DFT results

r2SCAN meta-GGA predicts that Ni7Pt3 (Pmm2) has a volume of 12 Å³ per atom.
r2SCAN meta-GGA gives Cu16MnFe8Si7Se32 (C2) a volume of 21 Å³ per atom.
r2SCAN meta-GGA gives Ti16Sn3MoO40 (P1) a volume of 11 Å³ per atom.
r²SCANh predicts that ScSbTe3 (R3m) has a volume of 32 Å³ per atom.